DFT results

Sn2In7 (space group P-31m), biaxially strained by +1.6% in the (11-20) plane
functional: r²SCAN
volume: 27.1 Å³ per atom